| Crystal | Space group | Theory | Bulk modulus K [GPa] |
|---|---|---|---|
| Ir3O8 | Cmmm | MACE-MPA-0 (machine-learned potential) | 243 |